DFT results

Within DFT-r2SCAN, Sc$_{2}$Fe$_{3}$Ir intermetallic (R-3m, rhombohedral) is found to have a net spin moment of 1.1 μ_B/atom.
YAu$_{5}$ intermetallic (P-62m, hexagonal) was studied in DFT-HSE06 (remark: doubtful: the average over energy may be far from the value at the Fermi level itself, and can even change the other way), where its density of electronic states g(E) within roughly 0.2 eV on either side of the Fermi level equals 0.360 states/eV per atom.
Within DFT-r2SCAN, NiPd5 (Cmmm) is found to have an atomic volume of 14 A^3/atom.
ZrNbS3Te (P3m1) was studied in DFT (LDA), where its atomic volume equals 21 A^3/atom.
the scandium cobalt carbide ScCo$_{3}$C (Pm-3m, cubic) was studied in DFT (LDA), where its formation energy per atom equals -0.4 eV atom⁻¹.
Within r²SCAN+D3(BJ), KNO$_{3}$ (R3m, rhombohedral) (under biaxial strain of +1% in the (10-10) plane) is found to have an effective mass of electrons of 2.88 m₀.
Within DFT-PBEsol, Ba$_{3}$Sr$_{3}$P$_{3}$ICl$_{2}$ (Cm, monoclinic) (under biaxial strain of -1.2% in the (001) plane) is found to have a min. optical phonon freq. at Γ (imag. as negative) of 58.99 cm^-1.
the barium calcium iridium germanide BaCaIr$_{2}$Ge$_{6}$ (Amm2, orthorhombic) (under an applied pressure of 12 GPa) was studied in MACE-MPA-0 (machine-learned potential), where its atomic volume equals 19 A^3/atom.
Te$_{3}$SeO$_{8}$ (Pm, monoclinic) was studied in SevenNet-0+D3(BJ) (machine-learned potential) (remark: doubtful: it relaxed to a cell whose proportions differ from the given one's by over 8%), where its formation energy per atom equals -1.0 eV atom⁻¹.
Within SOGGA, monoclinic AlNbO$_{4}$ ((001) in-plane biaxial strain of +2%, no out-of-plane cell relaxation) is found to have a ΔE vs. the undeformed cell of 11.78 meV/atom and a direction-averaged in-plane stress σ$_{ip}$ (positive for tension) of 8.163 GPa.
Ge$_{5}$S$_{2}$Te$_{3}$ (Cm, monoclinic) was studied in DFT-HSE06, where its atomic volume equals 25 A^3/atom.
Within DFT-PBEsol, NbSn2 (I4/mcm) is found to have a density of electronic states g(E) within roughly 0.2 eV on either side of the Fermi level of 0.624 states/eV per atom, an isotropically averaged Drude plasma energy of 4.829 eV, an in-plane Drude plasma frequency of 4.579 eV, a Drude plasma energy ħω_p along the c axis of 5.295 eV, a mean ρ$_{0}$ × λ over crystal directions of 11.99 10⁻¹⁶ Ω m² and an ab-plane ρ × λ of 13.37 10⁻¹⁶ Ω m².